Computed values

With PET-MAD-S 1.6 (machine-learned potential), we obtain for V₂PdCuS₄ [P312] an average volume per atom of 16 Å^3/atom. With GGA-PBEsol, we obtain for Ba₂MnSO₆ [P4/mmm] (remark: not the ground state) an average volume per atom of 12 Å^3/atom.